Simulation summary

Within PBE, LuScTa2O8 (P2) (remark: doubtful) is found to have an electron effective mass of 1.93 electron masses.